InAu8 in C2/m, (100) slab, film thickness 4.3 Å
functional: HSE06
remark: doubtful: it includes the strain energy of another functional's geometry
surface energy: 0.96 J m⁻²